HSE03 predicts that Ir2P3N (P21) has a computed bandgap of 0.80 eV. DFT-HSE06 gives MgCu2TiTe4 (I-42m) (remark: doubtful) a me* of 0.62 m_0. DFT-r2SCAN gives a sheet of MoReSe4 (uniaxially strained by -0.5% along a shortest lattice vector) a resulting in-plane strain in the transverse direction of 0.090 %. DFT-HSE06 gives V5CuC2 (Immm) a density of states within about 0.2 eV of the Fermi energy of 0.344 states/eV per atom. DFT-r2SCAN predicts that Sc4ZrO (C2/c) (under uniaxial strain of +1.5% in the [100] direction) has a lattice constant a of 14.55 angstrom, a unit-cell parameter b of 5.675 angstrom, a c of 6.061 angstrom, a ρ of 3.952 g/cm^3, a mean nearest-neighbour distance of 2.398 angstrom and a min. Sc–1NN distance of 2.222 angstrom. HSE06+D3 gives C4H6O2S2 (P-1) (at 3 GPa) a computed Eg^dir of 3.786 eV. DFT-PBEsol predicts that cadmium disulfate (CdS2O7) (P-1) has a ρ of 3.055 g/cm^3, a mean nearest-neighbour distance of 1.551 angstrom, a lattice constant a of 5.184 angstrom, a unit-cell parameter b of 7.134 angstrom, a c of 8.842 angstrom and an avg. NN distance at the Cd site (6 neighbors) of 2.266 angstrom. PET-MAD-S 1.6 (machine-learned potential) predicts that Ca4ZnTe4S (Immm) (remark: without LO-TO splitting) has a highest phonon wavenumber at q = 0 (without LO–TO splitting) of 266 cm^-1.